Simulation summary

According to SG4, the Pt₂Si₃(101̄0) surface (#194) (13.5 Å slab) has an electron work function of 4.86 eV. At the DFT-r2SCAN level, Hf₄N₇TiZr₂ (#160) shows an enthalpy of formation of -1.90 eV atom⁻¹. According to DFT-PBEsol, a Vac_{O} (q = 0) center (next to 1 Nb and 1 W) in IrNbO₉W (#143) (periodic cell with 36 atoms) has an average DOS within approximately ±0.4 eV of the Fermi level of 0.342 states/eV per atom. According to HISS, the Ni₂RuSi₄W₂(112̄0) surface (#156) (5.9 Å slab) has an electron work function of 4.66 eV. According to DFT-HSE06, an Al_{Ni} (q = 0) center (site 1 of 3) in Al₆CoNi₃Ru₂ (#156) (periodic cell with 36 atoms) has an average DOS within approximately ±0.4 eV of the Fermi level of 0.269 states/eV per atom. At the MACE-MPA-0 (machine-learned potential) level, a Vac_{Rh} (q = 0) center in PdRh₂ (#164) (supercell of 27 atoms, under palladium-rich conditions) shows an E_f of 1.60 eV. At the DFT-PBEsol level, Fe₄GaInY₄ (#12) shows an enthalpy of formation of -0.23 eV atom⁻¹. According to DFT-PBEsol, the CaNi₄Si₂(001) surface (#136) (3.6 Å slab) has an electron work function of 3.81 eV.